Simulation summary

Formula & Symmetry & Functional & Remark & Calculated band gap [eV] \\
\hline
Al4O9Rh2 & #193 & HSE06 & - & 4.15 \\
C3TiV2 & #71 & r2SCAN & - & 0.00 \\
AgAlMg2Te4 & #31 & HSE06+D3 & - & 2.88 \\
Ag2GaRb3S4 & #14 & HSE06 & - & 3.07 \\
Sr2MgTeO6 & I4/m & HSE06 & - & 4.58 \\
Mg6S5Se & #12 & HSE06 & - & 3.53 \\
Ac2O8Si2Sr & #166 & HSE06 & - & 6.15 \\
PbFCl-type ClOTb & - & HSE06 & 4f levels left out & 6.42 \\
Mo3N4Ti & #186 & HSE06 & - & 0.00 \\
AsLiMg2S4Sc2 & #12 & r2SCAN+rVV10 & - & 0.44 \\
Au3Bi2PbPt2Sc5Sn2 & #44 & HSE06 & - & 0.44 \\
Mg3S4Zn & #156 & HSE06 & - & 3.89 \\